{"compound": "spinel CdAl₂O₄", "system": "applied [110]–[001] shear of +1.5%", "method": "GW (G0W0 from HSE06)", "calculated E_g (direct) [eV]": 5.275}
{"compound": "AgCd₂GaTe₄", "space_group": "I4̄2m", "system": "(001) biaxial strain, ε_∥ = +1%, ε_⊥ = 0", "method": "PET-OMAD-S (machine-learned potential)", "remark": "without LO-TO splitting", "highest optical phonon frequency at Γ [cm^-1]": 189}
{"compound": "Cu₂AlBS₄", "space_group": "I4̄", "system": "(001) biaxial strain, ε_∥ = +1.6%, ε_⊥ = 0", "method": "r2SCAN", "softest optical mode frequency at q = 0 (negative if unstable) [cm^-1]": 86.92}
{"compound": "Cu₂InAlSeS₃", "space_group": "P1", "method": "PBEsol", "bulk modulus B_0 [GPa]": 79}
{"compound": "Nb2PtSi2", "space_group": "Immm", "method": "PBEsol", "density of states within about 0.2 eV of the Fermi energy [states/eV per atom]": 0.354, "G_Hill [GPa]": 115.7, "polycrystalline Young's modulus (Hill) [GPa]": 295.5, "Drude ħω_p (rms average over x, y and z) [eV]": 3.546, "(ρλ)_avg over directions [10⁻¹⁶ Ω m²]": 18.73, "VRH Poisson's ratio": 0.277}
{"compound": "Rb₄Au₄SeS₃", "space_group": "Imm2", "method": "r2SCAN", "directional harmonic mean hole mass ⟨1/m_h*⟩⁻¹ [mₑ]": 0.911, "ω_max(Γ) of the simulation cell [cm^-1]": 329.7, "formation energy referenced to the Cmcm phases of RbAuS and RbAuSe [meV per atom]": 1.286}
{"compound": "La4Cu2O", "space_group": "I4/mmm", "method": "WC", "V/N [Å^3/atom]": 24.7}
{"compound": "AgLaCuGa2", "space_group": "I-4m2", "system": "on the lattice of MgLaCuGa2", "method": "HSE06", "density of states within about 0.2 eV of the Fermi energy [states/eV per atom]": 0.583}
{"compound": "MgPtPdAl", "space_group": "F4̄3m", "method": "SevenNet-l3i5 (machine-learned potential)", "softest optical mode frequency at q = 0 (negative if unstable) [cm^-1]": 114.4}
{"compound": "GaB₃N₃As", "space_group": "P3m1", "method": "SCAN", "remark": "doubtful: the cell isn't fully relaxed", "density of states within about 0.2 eV of the Fermi energy [states/eV per atom]": 0.070}
{"compound": "rhombohedral LaAlO₃", "space_group": "R3̄c", "system": "(0001) plane strained biaxially by -1.5%", "method": "r2SCAN+D3(BJ)-ATM", "strain energy [meV per atom]": 7.301, "mean biaxial stress (tension positive) [GPa]": -7.377}
{"compound": "Mo₅Al", "space_group": "Cmmm", "method": "PBEsol", "softest optical mode frequency at q = 0 (negative if unstable) [cm^-1]": 115.4}
{"compound": "Ga₃PAsSb", "space_group": "Cm", "method": "r2SCANh", "calculated E_gap [eV]": 0.57}
{"compound": "LaTi₂Ir₂", "space_group": "I4/mmm", "method": "PET-MAD-S 1.6 (machine-learned potential)", "C44 [GPa]": 21.01, "VRH Poisson's ratio": 0.360, "polycrystalline longitudinal elastic wave velocity v_l [km s⁻¹]": 4.039, "transverse wave speed c_T in a polycrystalline solid [km s⁻¹]": 1.887, "elastic Debye temperature θ_D [K]": 232.6}
{"compound": "V₂CP MAX phase", "method": "HSE06", "V/N [Å^3/atom]": 10.7}
{"compound": "Rh₂ZnAl", "space_group": "Fm3̄m", "method": "r2SCAN", "lattice parameter a [Å]": 5.956, "calculated density [g/cm³]": 9.372, "average nearest-neighbour interatomic distance [Å]": 2.579, "shortest Al nearest-neighbour distance [Å]": 2.579, "maximum distance from Al to its first-shell neighbors [Å]": 2.579}